DFT results

r2SCAN molecular dynamics predicts that the recoil ejection of HfCl from the surface of chlorine-modified monoclinic HfO2(-111) (formerly bare, O substituted by 2 Cl, 1.5 per nm²) (single trajectory, E_recoil = 24.13 eV, HfCl with its bridging ligands kicked collectively along the outward normal, 6 Hf–O + 1 Hf–Cl + 1 Cl–Hf bonds to the surface, Hf depth 2.49 Å below the top atom, cell area 1.31 nm², 0 K, leaving fragment = kicked atoms + ligands still attached − any lost) has a restoring (binding) force on the ejecting fragment at 12.79 fs of 5.57 eV/Å, a restoring (binding) force on the ejecting fragment at 23.01 fs of 5.44 eV/Å, a restoring (binding) force on the ejecting fragment at 35.84 fs of 5.27 eV/Å, a restoring (binding) force on the ejecting fragment at 49.49 fs of 4.52 eV/Å, a restoring (binding) force on the ejecting fragment at 64.42 fs of 3.54 eV/Å and a restoring (binding) force on the ejecting fragment at 79.08 fs of 4.11 eV/Å.